Calculated properties

Compound	Symmetry	System	Theory	Remark	Isotropic hyperfine parameter a for ²⁷Al [MHz]	²⁷Al anisotropic hyperfine constant b (A∥ = a + 2b) [MHz]
theta-aluminum oxide	-	Al vacancy (V_{Al}), charge +1, spin 1, on the Al site with 4 O at a mean 1.77 Å, about C1 symmetry, nucleus: Al with 6 O at 1.84 to 2.00 Å, 1.89 Å from the atom with the most spin, mean of 2 alike	HSE06	the state is in doubt; the isotropic part lacks core polarization	-12.1	0.59
wurtzite AlN	P63mc	Ge on Al's site, charge 0, spin 1/2, about Cs symmetry, nucleus: Al with 4 N at 1.89 to 1.90 Å, 5.22 Å from the atom with the most spin, mean of 2 alike	PBEsol on HSE06 geometries	this charge is never the stable one; the isotropic part lacks core polarization	12.1	0.26